DFT results

Formula  Case  Method  Remark  Result
adsorbate-free CoSi2(111) cut to expose an intact Si-Co-Si sandwich layer  Al atom (in AlCl2; bonded to 2 Cl, and to Co of the surface) of reacted AlMeCl2 (split into AlCl2 (on Co) and CH3 (on Si)), at a coverage of 0.91/nm²  r2SCAN ΔSCF on r2SCAN+rVV10 geometries  not checked against measurements; other products may be lower  core-level Al 2p3/2 binding-energy shift (relative to Al bonded to C and 2 Cl in gaseous AlMeCl2, after adding the adsorbate-free surface's work function) -2.71 eV; initial-state part of the Al 2p3/2 shift (relative to Al bonded to C and 2 Cl in gaseous AlMeCl2, after adding the adsorbate-free surface's work function) 0.30 eV; final-state (screening) part of the Al 2p3/2 shift (relative to Al bonded to C and 2 Cl in gaseous AlMeCl2, after adding the adsorbate-free surface's work function) -3.01 eV
hydroxylated hexagonal La2O3(0001) (10.0 OH/nm²)  Al atom (in AlCl2; bonded to 2 Cl, and to 2 O of the surface) of the adsorbed product of the step O-H* + AlCl3 → O-AlCl2* + HCl, at a coverage of 0.83/nm²  PBEsol ΔSCF on r2SCAN+rVV10 geometries  not checked against measurements; one of several forms of this termination; the surface is metastable, as it has a lower form; the product may have lower forms; a little less sure, as it converged slowly  Al 2p3/2 core-level shift with respect to Al bound to 3 Cl atoms in gaseous AlCl3 -4.77 eV
Ta(110) (clean surface)  Al atom (in AlCl2; bonded to 2 Cl, and to 3 Ta of the surface) of the adsorbed product of the step AlCl3 → AlCl2* + Cl*, at a coverage of 0.81/nm²  PBEsol ΔSCF on r2SCAN+rVV10 geometries  not checked against measurements; the product may have lower forms  E_B(Al 2p3/2) + Φ(adsorbate-free surface) − E_B(Al 2p3/2 of Al bonded to 3 Cl in gas-phase AlCl3) -4.16 eV
Al2O3 (amorphous, 7.2 surface F per nm²)  surface Al atom (bonded to 4 O and F, and to O of the adsorbate; 1.8 Å below the adsorbate-free surface's top heavy atom) beside intact adsorbed RuO4, at a coverage of 0.90/nm²  HSE06 ΔSCF on r2SCAN+rVV10 geometries  its lab check passed, but had no case like this; one small patch, and a learned potential made the glass; the surface is metastable, as it has a lower form  Al 2p3/2 binding energy shift relative to the substrate peak 0.65 eV
dimer-reconstructed Si0.5Ge0.5(100) bearing OH on Si and H on Ge in all dimers, in an alternating left-right pattern along the row  Al atom (in C5H13AlO; bonded to 2 C and O, and to O of the surface) of reacted AlMe2(OiPr) (turned into C5H14AlO2 (with OH from the slab, on Si)), at a coverage of 0.82/nm²  r2SCAN ΔSCF on r2SCAN+rVV10 geometries  not checked against measurements; one random arrangement of the alloy; other products may be lower  Al 2p3/2 XPS chemical shift with respect to Al bound to O and 2 C in gas-phase dimethylaluminium isopropoxide -1.79 eV; initial-state part of the Al 2p3/2 shift (relative to Al bonded to O and 2 C in gaseous AlMe2(OiPr)) -0.39 eV; final-state (screening) contribution to the Al 2p3/2 core-level binding-energy shift relative to Al bonded to O and 2 C in gaseous AlMe2(OiPr) -1.40 eV
AlN(0001) with 3/4 ML of F (1 ML = one per top-layer Al atom)  surface Al atom (bonded to F and 3 N; 1.7 Å below the adsorbate-free surface's top heavy atom) beside intact adsorbed SiH4, at a coverage of 1.00/nm²  PBEsol ΔSCF on r2SCAN+rVV10 geometries  its lab check passed, but had no case like this; the slab has an unscreened polarization field; the slab's own field lowers the top's lines by roughly 0.55 eV against the substrate's; a bond of the surface opens  Al 2p3/2 binding energy shift relative to the substrate peak -0.32 eV
bare NiAl(110)  surface Al atom (bonded to 6 Ni and 3 Al, and to Cl of the adsorbate; 0.1 Å above the adsorbate-free surface's top heavy atom) beside intact adsorbed WOCl4, coverage 1.08 per nm²  PBEsol ΔSCF on r2SCAN+rVV10 geometries  its lab check passed, but had no case like this; partly dissociated, with a bond stretched by over 18%  Al 2p3/2 binding energy shift relative to the substrate peak 0.43 eV
clean GaN(10-10) surface  Al atom (in CH3Al; bonded to C, and to 2 N and Ga of the surface) of reacted AlMe3 (split into CH3Al (on Ga and N) and 2 × CH3 (on Ga)), at a coverage of 1.01/nm²  HSE06 ΔSCF on r2SCAN+rVV10 geometries  not checked against measurements; other products may be lower  Al 2p3/2 CLS (ref. Al bonded to 3 C in TMAl gas) -0.13 eV